Simulation summary

formula & space group & case & functional & result \\
\hline
Cu$_{3}$CoTi$_{4}$ & I4mm, tetragonal & neutral titanium on the copper site (next to 4 Co, 4 Cu and 6 Ti), 32-atom host supercell & r2SCAN & mean outward shift of the defect site's first shell of neighbours 0.037 Å; largest shift of a host atom 0.085 Å \\
Zn$_{3}$Cd$_{3}$SSe$_{5}$ & P3m1, trigonal & neutral selenium vacancy (site 2 of 5), 36-atom host supercell & DD-RSH-CAM & theoretical gap between filled and empty levels 1.861 eV \\